PBEsol run on W2IrPt (No. 123) finished: formation energy = -0.27 eV per atom
PBEsol+D3 run on SrSiF6 (Fm-3m) finished: formation energy = -3.53 eV per atom
PET-MAD-S 1.6 (machine-learned potential) run on Ti3C2P (P63/mmc) finished: formation energy = -1.17 eV per atom
PBEsol run on Sc3S4 (No. 12) finished: formation energy = -2.05 eV per atom
PBEsol run on LuTi2AlGa3 (No. 42) finished: formation energy = -0.53 eV per atom
r²SCAN run on ordered Ga0.5Al0.5Sb (No. 25) finished: formation energy = -0.25 eV per atom
LDA run on TiMoSe3Te (No. 156) (remark: doubtful: it includes the strain energy of another functional's geometry) finished: formation energy = -0.73 eV per atom
PBEsol run on AuInTe2 (I-42d) finished: formation energy = -0.17 eV per atom
PET-OMat-S (machine-learned potential) run on Cs2Mg3SiAs4 (No. 21) finished: formation energy = -0.57 eV per atom
rev-vdW-DF2 run on HfWGe2Si2 (No. 99) (remark: doubtful: it includes the strain energy of another functional's geometry) finished: formation energy = -0.16 eV per atom
r²SCAN run on iron(III) niobate (No. 22) finished: formation energy = -2.36 eV per atom
SevenNet-l3i5 (machine-learned potential) run on CsLaZnTe3 (Cmcm) finished: formation energy = -1.18 eV per atom
PET-MAD-S 1.6+D3(BJ) (machine-learned potential) run on ordered FrCs0.5K1.5I3 (No. 12) finished: formation energy = -1.90 eV per atom
r²SCAN run on Ba4SbI4Cl (No. 71) finished: formation energy = -2.11 eV per atom
r²SCAN run on kesterite-type Ag2ZnGeS4 finished: formation energy = -0.50 eV per atom; vs lab value: Ag2ZnGeS4 (phase not stated): formation enthalpy = -0.582 eV/atom (298.15 K, from equilibrium with GeS, GeS2 and ZnS, extrapolated from about 500 K, EMF of galvanic cells)
LDA run on ordered ScAgAl0.75In0.25 (No. 44) (remark: doubtful: it includes the strain energy of another functional's geometry) finished: formation energy = -0.43 eV per atom